r2SCAN+U run on InCrO4 (#63), (112) facet, O-terminated, with O, O, O and Cr beneath finished: μ_loc (topmost Cr atoms) = 0.75 Bohr magnetons
r2SCAN+U run on K2Ni(H2P2O7)2·2H2O (P-1), (001) surface, ending in O over H, O and HO finished: μ_loc (topmost Ni atoms) = 1.74 Bohr magnetons